Computed values

r2SCAN+rVV10 gives atomic O adsorbed on Ir(111), with a quarter layer of O in fcc hollows (2×2) (coverage 0.98 per nm²) a shortest bond from adsorbate O to surface Ir of 2.01 Å.